Calculated properties

Crystal  Symmetry  System  Method  Result
MoP  P-6m2  +3% biaxial strain in the (11-20) plane  HSE06  lowest optical-branch frequency at the BZ center (negative for an imaginary mode) 381.2 1/cm
Ga4InP5  I-4, #82  -  PET-OMAD-S (machine-learned potential)  lowest optical-branch frequency at the BZ center (negative for an imaginary mode) 88.13 1/cm; mean phonon thermal conductivity κph at a temperature of 300 K 38.56 W/(m K); lattice contribution to the thermal conductivity normal to the c axis at room temperature 39.30 W/(m K); phonon thermal conductivity along the c-axis at room temperature 37.09 W/(m K); average lattice thermal conductivity of the isotopically pure crystal at room temperature 39.93 W/(m K)